A Re-for-Co substitution in Co2 Ta1 (Fd-3m, No. 227) (sublattice concentration 1/16) was studied in optB88-vdW, where its near-Fermi-level density of states (DOS, window half-width ≈ 0.4 eV) equals 1.375 states/eV per atom, its degree of spin polarisation around E_F equals -3.92 % and its highest spin moment of any atom equals 0.203 Bohr magnetons.